Relaxed structures from a DFT study of these cases:
- S in place of one Ru atom in the top plane of the Al/Ru-terminated RuAl(110) surface
- S in place of one Ru atom 2.1 Å below the Al/Ru-terminated RuAl(110) surface
- S in place of one Ru atom 4.2 Å below the Al/Ru-terminated RuAl(110) surface

They can include metastable forms, forms that only their symmetry keeps from distorting, and reference structures, such as a clean host or a free molecule. Many lattices were held, and may come from another functional. Learned potentials proposed many of the starting structures, and made any amorphous part.

A slab (36 Al, 35 Ru and 1 S atoms), relaxed in rev-vdW-DF2 with the first 24 atoms held:
72
Lattice="8.9748 0 0 -2.9916 8.4615 0 0 0 24.1" pbc="T T F"
Ru 4.487 0 5.5
Al 1.994 0.705 5.5
Ru -0.499 1.41 5.5
Al 5.983 2.115 5.5
Ru 3.49 2.821 5.5
Al 0.997 3.526 5.5
Ru -1.496 4.231 5.5
Al 4.986 4.936 5.5
Ru 2.493 5.641 5.5
Al 0 6.346 5.5
Ru -2.493 7.051 5.5
Al 3.989 7.756 5.5
Al 0 0 7.615
Ru 6.482 0.705 7.615
Al 3.989 1.41 7.615
Ru 1.496 2.115 7.615
Al -0.997 2.821 7.615
Ru 5.485 3.526 7.615
Al 2.992 4.231 7.615
Ru 0.499 4.936 7.615
Al -1.994 5.641 7.615
Ru 4.487 6.346 7.615
Al 1.994 7.051 7.615
Ru -0.499 7.756 7.615
Al 1.994 0.702 9.705
Ru -0.498 1.412 9.728
Al 5.985 2.112 9.713
Ru 3.495 2.818 9.727
Al 0.997 3.541 9.702
Ru 7.475 4.229 9.723
Al 4.985 4.937 9.714
Ru 2.497 5.651 9.723
Al 0.001 6.338 9.708
Ru 6.481 7.048 9.726
Al 3.99 7.759 9.712
Ru 1.495 8.458 9.725
Ru 6.48 0.698 11.834
Al 3.993 1.392 11.848
Ru 1.489 2.136 11.797
Al 7.969 2.826 11.842
Ru 5.475 3.517 11.82
Al 2.992 4.244 11.831
Ru 0.498 4.936 11.844
Ru 4.501 6.356 11.827
Ru -0.494 7.743 11.814
Al -2.986 8.456 11.849
Al -1.993 5.636 11.853
Al 1.993 7.057 11.85
Al 1.979 0.746 13.826
Ru -0.498 1.416 13.933
Al 5.969 2.084 13.933
Ru 3.485 2.826 13.912
Al 0.993 3.54 13.933
Al 4.99 4.947 13.909
Al -0.002 6.337 13.93
Al 4.003 7.756 13.937
Ru -1.491 4.22 13.985
Ru 2.484 5.64 13.968
Ru -2.437 7.053 13.989
Ru 1.458 8.423 14.005
Ru 6.448 0.659 16.05
Ru 1.512 2.043 15.973
Al 7.935 2.731 16.047
Ru 5.541 3.594 16.009
Al 3.027 4.184 16.009
Ru 4.464 6.299 16.033
Al 5.883 8.424 16.048
Al 4.084 1.526 16.059
Al -1.94 5.663 16.099
Al 1.982 6.987 16.108
Ru -0.53 8.006 16.079
S 0.025 6.198 17.387

A slab (36 Al, 35 Ru and 1 S atoms), relaxed in rev-vdW-DF2 with the first 24 atoms held:
72
Lattice="8.9748 0 0 -2.9916 8.4615 0 0 0 24.1" pbc="T T F"
Ru 4.487 0 5.5
Al 1.994 0.705 5.5
Ru -0.499 1.41 5.5
Al 5.983 2.115 5.5
Ru 3.49 2.821 5.5
Al 0.997 3.526 5.5
Ru -1.496 4.231 5.5
Al 4.986 4.936 5.5
Ru 2.493 5.641 5.5
Al 0 6.346 5.5
Ru -2.493 7.051 5.5
Al 3.989 7.756 5.5
Al 0 0 7.615
Ru 6.482 0.705 7.615
Al 3.989 1.41 7.615
Ru 1.496 2.115 7.615
Al -0.997 2.821 7.615
Ru 5.485 3.526 7.615
Al 2.992 4.231 7.615
Ru 0.499 4.936 7.615
Al -1.994 5.641 7.615
Ru 4.487 6.346 7.615
Al 1.994 7.051 7.615
Ru -0.499 7.756 7.615
Ru 4.482 0 9.716
Al 1.993 0.707 9.714
Ru -0.498 1.415 9.72
Al 5.981 2.12 9.71
Ru 3.49 2.82 9.719
Al 0.999 3.532 9.724
Ru -1.494 4.228 9.718
Al 4.987 4.931 9.711
Ru 2.495 5.639 9.715
Al 0.001 6.336 9.727
Ru -2.493 7.05 9.721
Al 3.988 7.755 9.71
Al 8.973 0.001 11.827
Ru 6.48 0.713 11.812
Al 3.987 1.421 11.834
Ru 1.496 2.117 11.845
Al -0.999 2.828 11.839
Ru 5.478 3.524 11.83
Al 2.995 4.222 11.837
Al -1.985 5.631 11.836
Ru 4.5 6.341 11.812
Al 1.995 7.047 11.807
Ru -0.501 7.759 11.836
Ru 0.503 4.925 11.876
Ru -0.491 1.417 13.923
Al 5.978 2.11 13.944
Ru 2.486 5.657 13.929
Ru 6.482 7.044 13.916
Al 4 7.772 13.894
Ru 1.498 8.437 13.893
Al 1.994 0.711 13.952
Ru 3.49 2.821 13.963
Al 1.007 3.512 14.002
Ru 7.479 4.224 13.981
Al 4.994 4.927 13.951
Al -0.012 6.339 13.959
Al 0.035 0.035 16.011
Ru 6.519 0.661 16.018
Al 4.067 1.288 16.003
Al 7.985 2.757 16.006
Al 3.02 4.366 15.957
Al 6.909 5.641 16.013
Ru 4.469 6.429 16.006
Al 1.964 7.067 16.009
Ru -0.515 7.732 16.013
Ru 1.566 2.099 16.096
Ru 5.465 3.487 16.087
S 3.359 2.829 17.618

A slab (36 Al, 35 Ru and 1 S atoms), relaxed in rev-vdW-DF2 with the first 24 atoms held:
72
Lattice="8.9748 0 0 -2.9916 8.4615 0 0 0 24.1" pbc="T T F"
Ru 4.487 0 5.5
Al 1.994 0.705 5.5
Ru -0.499 1.41 5.5
Al 5.983 2.115 5.5
Ru 3.49 2.821 5.5
Al 0.997 3.526 5.5
Ru -1.496 4.231 5.5
Al 4.986 4.936 5.5
Ru 2.493 5.641 5.5
Al 0 6.346 5.5
Ru -2.493 7.051 5.5
Al 3.989 7.756 5.5
Al 0 0 7.615
Ru 6.482 0.705 7.615
Al 3.989 1.41 7.615
Ru 1.496 2.115 7.615
Al -0.997 2.821 7.615
Ru 5.485 3.526 7.615
Al 2.992 4.231 7.615
Ru 0.499 4.936 7.615
Al -1.994 5.641 7.615
Ru 4.487 6.346 7.615
Al 1.994 7.051 7.615
Ru -0.499 7.756 7.615
Ru 4.485 0.008 9.733
Al 1.988 0.701 9.717
Ru -0.499 1.41 9.717
Al 5.991 2.116 9.721
Ru 3.496 2.808 9.717
Al 1.009 3.522 9.692
Ru -1.487 4.229 9.723
Al 4.987 4.925 9.693
Ru 2.493 5.649 9.748
Al -0.001 6.357 9.705
Ru 6.476 7.051 9.721
Al 3.98 7.767 9.701
Al 0.016 0.024 11.84
Ru 6.47 0.679 11.842
Ru 1.497 2.146 11.827
Al 7.95 2.785 11.846
Ru 5.466 3.549 11.828
Al 3 4.223 11.805
Ru 0.481 4.914 11.811
Al -1.981 5.648 11.84
Ru 4.51 6.356 11.806
Ru -0.483 7.756 11.835
Al 3.982 1.433 11.862
Al 1.983 7.052 11.858
Al 1.973 0.709 13.923
Al 5.98 2.156 13.92
Al 0.93 3.373 13.923
Al 5.153 4.891 13.915
Al -0.014 6.391 13.921
Ru 6.435 7.04 13.947
Al 3.945 7.742 13.931
Ru 4.465 0.063 13.961
Ru 8.434 1.36 13.965
Ru 3.451 2.942 14.028
Ru -1.402 4.248 13.957
S 2.666 5.16 14.53
Ru 0.808 4.974 15.923
Ru 4.25 6.153 15.942
Ru 6.506 0.753 16.004
Ru -0.525 7.748 16.019
Al 3.996 1.408 16.101
Ru 1.483 1.998 16.069
Al -0.903 2.89 16.092
Ru 5.556 3.484 16.07
Al -1.991 5.634 16.063
Al 5.909 8.353 16.085
Al 1.939 7.283 16.259
Al 3.094 3.879 16.665

A slab (36 Al, 35 Ru and 1 S atoms), relaxed in rev-vdW-DF2 with the first 24 atoms held:
72
Lattice="8.9748 0 0 -2.9916 8.4615 0 0 0 24.1" pbc="T T F"
Ru 4.487 0 5.5
Al 1.994 0.705 5.5
Ru -0.499 1.41 5.5
Al 5.983 2.115 5.5
Ru 3.49 2.821 5.5
Al 0.997 3.526 5.5
Ru -1.496 4.231 5.5
Al 4.986 4.936 5.5
Ru 2.493 5.641 5.5
Al 0 6.346 5.5
Ru -2.493 7.051 5.5
Al 3.989 7.756 5.5
Al 0 0 7.615
Ru 6.482 0.705 7.615
Al 3.989 1.41 7.615
Ru 1.496 2.115 7.615
Al -0.997 2.821 7.615
Ru 5.485 3.526 7.615
Al 2.992 4.231 7.615
Ru 0.499 4.936 7.615
Al -1.994 5.641 7.615
Ru 4.487 6.346 7.615
Al 1.994 7.051 7.615
Ru -0.499 7.756 7.615
Ru 3.507 2.763 9.645
Ru 4.482 0.024 9.693
Al 1.969 0.683 9.728
Ru 8.473 1.416 9.731
Al 6.007 2.131 9.732
Al 0.998 3.531 9.716
Ru -1.472 4.245 9.744
Al 4.993 4.931 9.713
Ru 2.487 5.668 9.718
Al -0.009 6.356 9.739
Ru 6.461 7.041 9.747
Al 3.992 7.764 9.737
Al 3.042 4.079 11.583
Al 3.981 1.439 11.835
Al 1.952 7.175 11.773
Ru 6.472 0.72 11.87
Ru 1.471 2.114 11.851
Al -0.994 2.843 11.858
Ru 5.502 3.554 11.86
Ru 0.597 4.952 11.907
Al -1.977 5.658 11.866
Ru 4.412 6.288 11.902
Ru -0.503 7.773 11.876
Al 5.96 8.444 11.852
S 2.612 5.305 13.52
Ru 3.438 2.985 13.902
Ru 4.456 0.102 13.963
Al 1.97 0.754 13.979
Ru 8.434 1.397 13.969
Al 5.97 2.182 13.975
Al 0.911 3.437 14.003
Ru -1.438 4.265 13.992
Al 5.125 4.949 14.024
Al -0.03 6.401 13.985
Ru 6.45 7.081 13.989
Al 3.968 7.77 13.966
Ru 6.445 0.667 16.027
Al 1.985 7.003 16.032
Al 0.043 0.069 16.115
Al 3.969 1.486 16.099
Ru 1.492 2.202 16.082
Al 7.912 2.793 16.117
Ru 5.44 3.582 16.087
Ru 0.43 4.922 16.093
Al -1.994 5.683 16.138
Ru 4.534 6.431 16.107
Ru -0.456 7.79 16.051
Al 2.986 4.307 16.155

A slab (36 Al, 35 Ru and 1 S atoms), relaxed in rev-vdW-DF2 with the first 24 atoms held:
72
Lattice="8.9748 0 0 -2.9916 8.4615 0 0 0 24.1" pbc="T T F"
Ru 4.487 0 5.5
Al 1.994 0.705 5.5
Ru -0.499 1.41 5.5
Al 5.983 2.115 5.5
Ru 3.49 2.821 5.5
Al 0.997 3.526 5.5
Ru -1.496 4.231 5.5
Al 4.986 4.936 5.5
Ru 2.493 5.641 5.5
Al 0 6.346 5.5
Ru -2.493 7.051 5.5
Al 3.989 7.756 5.5
Al 0 0 7.615
Ru 6.482 0.705 7.615
Al 3.989 1.41 7.615
Ru 1.496 2.115 7.615
Al -0.997 2.821 7.615
Ru 5.485 3.526 7.615
Al 2.992 4.231 7.615
Ru 0.499 4.936 7.615
Al -1.994 5.641 7.615
Ru 4.487 6.346 7.615
Al 1.994 7.051 7.615
Ru -0.499 7.756 7.615
Al 2.004 0.71 9.715
Ru -0.485 1.418 9.711
Al 5.971 2.122 9.712
Ru 3.508 2.823 9.728
Al 1.012 3.546 9.711
Ru 7.463 4.207 9.734
Al 4.977 4.961 9.727
Ru 2.493 5.669 9.723
Al -0.026 6.314 9.717
Ru 6.465 7.069 9.721
Al 3.997 7.744 9.676
Ru 1.483 8.446 9.716
Al 3.935 1.452 11.836
Ru 1.45 2.113 11.826
Al 7.955 2.842 11.846
Al 2.97 4.237 11.843
Al -1.991 5.665 11.841
Al 1.922 6.911 11.837
Ru -0.428 7.754 11.828
Al -2.83 8.418 11.824
Ru 5.454 3.594 11.857
Ru 0.473 4.892 11.854
Ru 4.451 6.456 11.933
S 6.611 0.336 12.371
Al 2.014 0.691 13.929
Ru 8.364 1.3 13.909
Ru 3.489 2.808 13.936
Ru 7.475 4.223 13.941
Ru 1.645 8.458 13.904
Al 0.968 3.46 13.957
Al 4.984 4.931 14.029
Ru 2.473 5.591 13.984
Al 0.021 6.35 13.952
Ru -2.461 7.036 13.971
Al 5.938 2.236 14.061
Al 4.06 7.526 14.296
Ru 1.45 2.051 16.02
Ru 0.508 4.916 16.046
Ru -0.445 7.758 16.022
Ru 6.479 0.718 16.094
Al 3.98 1.406 16.052
Al -0.988 2.813 16.058
Ru 5.49 3.526 16.136
Al 2.961 4.147 16.092
Al -1.947 5.633 16.083
Al 2.018 7.028 16.121
Al 5.983 8.399 16.123
Ru 4.517 6.21 16.252
